First-principles data

At the r2SCAN level, S substituting for Sc at the Σ5 (310)[001] symmetric tilt grain boundary in L12 Al3Sc (substituting on the most open Sc site, one solute atom per 1.06 nm²) (remark: not checked against measurements; the solute relaxes over 1 Å off that site) shows a segregation energy relative to a substitutional site in bulk Al3Sc (negative = favorable segregation) of -1.19 eV.